DFT (r2SCAN) gives the As_{N}-Be_{i} complex in wurtzite GaN in P6_3mc (charge +2) (remark: such values missed their lab check) an initial-state EB(defective) − EB(pristine) for N 1s, averaged over 2 atoms 2.1 Å from the defect center of 1.40 eV, an initial-state EB(defective) − EB(pristine) for N 1s, averaged over 2 atoms 2.8 Å from the defect center of 0.77 eV, an initial-state shift in N 1s core-electron binding energy (ΔCEBE) from its perfect-crystal value, for a single atom 2.9 Å from the defect center of 1.40 eV and an initial-state shift in N 1s core-electron binding energy (ΔCEBE) from its perfect-crystal value, for a single atom 4.2 Å from the defect center of 0.56 eV.